Simulation summary

formula, space group, case, functional, remark, ΔH_f [eV atom⁻¹], experiment
GaAl₅N₅Sb, "P3m1, #156", -, rSCAN, doubtful: it includes the strain energy of another functional's geometry, -1.29, -
Ta₅V₃N₆, "C2/m, #12", -, PET-OMat-S (machine-learned potential), -, -0.96, -
Sn₃Se₂Te, "Cmc2₁, #36", -, SOGGA, doubtful: it includes the strain energy of another functional's geometry, -0.23, -
K₂PbSnGeTe₄, "Cm, #8", -, PBEsol, -, -0.51, -
VAu₆Cu, "P4/mmm, #123", -, WC, doubtful: it includes the strain energy of another functional's geometry, 0.03, -
Pb₃S₂Te, "C2/c, #15", -, LDA, doubtful: it includes the strain energy of another functional's geometry, -0.47, -
Ru₄IrRh₃Co₆, "Pm, #6", -, SevenNet-l3i5 (machine-learned potential), -, 0.11, -
rock-salt HgSe, Fm-3m, started as rocksalt, LDA, -, -0.12, HgSe (F-43m): formation enthalpy = -43.3 kJ/mol